RPBE-D3(0) on r2SCAN+rVV10 geometries run on one HCl molecule on free-standing monolayer h-BN with a ten-atom hole (two fused rings) whose 8 rim atoms each carry one H, the relaxed defect's two sides differ, and one is called the upper (remark: r2SCAN+rVV10 missed its lab check on the few such cases measured; partly strain, at r2SCAN+rVV10's lattice constant; only a gas that has settled in a well meets a barrier) finished: ΔE (free gas → permeation TS) = -0.068 eV